Calculated properties

crystal	space group	functional	average volume per atom [Å³/atom]
orthorhombic hafnium titanium tantalum nitride HfTi2Ta3N6	Pmm2, no. 25	DFT-PBE	11
triclinic Sr-Ca-Pd-In compound SrCa3Pd4In2	P1, no. 1	DFT-r2SCAN	24